Simulation summary

clean TiN(100) vs. a-SiO₂ with 4.1 OH/nm², initial uptake of (2,4-dimethylpentadienyl)(ethylcyclopentadienyl)ruthenium after the inhibitor trimethoxy(propyl)silane (100 Pa; a full layer wherever it stays), precursor pressure at the surface 10 Pa / transition-state theory on r2SCAN+rVV10 (no better than guessing on published processes) (remark: this method missed its lab check on sticking probabilities; first steps on ideal surfaces, not a film's selectivity; one patch of a glass that a learned potential made; the limits are for a further step that takes 1 s or no time; the slab has a lower form; this approach missed its lab check on selectivity; uptake on SiO2 is rough; uptake on TiN(100) may be too high) / log₁₀ of uptake rate on TiN(100) over SiO₂ (lower limit, 150 °C) -35.8 / log₁₀ of uptake rate on TiN(100) over SiO₂ (lower limit, 250 °C) 0.0 / log₁₀ of uptake rate on TiN(100) over SiO₂ (lower limit, 350 °C) -2.7 / upper bound of the log10 uptake-rate ratio of TiN(100) to SiO₂ at 150 °C -28.1 / upper bound of the log10 uptake-rate ratio of TiN(100) to SiO₂ at 250 °C 2.6 / upper bound of the log10 uptake-rate ratio of TiN(100) to SiO₂ at 350 °C 1.1